Within DFT-r2SCAN, LiMgIrH₆ (F4̄3m, No. 216) is found to have a net magnetization of 0.00 Bohr magnetons per atom.

Within DFT-r2SCAN, LaPt₃ (111) (Pm3̄m, No. 221) is found to have a WF of 3.73 eV.